{"compound": "single H trapped at an O vacancy in amorphous In–Hf–O with an In:Hf cation ratio of 5:1", "system": "Fermi level at the CB minimum, reservoirs ½O2 and ½H2", "method": "hybrid DFT (HSE06)", "remark": "a learned potential made the glass; not checked against measurements; some of its traps are shallow in r2SCAN, and may ionise in a larger cell", "SD of E_form over sites (charge state -1) [eV]": 0.71}
{"compound": "O interstitial in amorphous In2O3", "system": "electron chemical potential at the CBM, ½O2 as the reservoir", "method": "DFT (r2SCAN)", "remark": "a learned potential made the glass; not checked against measurements, and a related check on crystals missed", "SD of E_form over sites (charge state -2) [eV]": 0.35}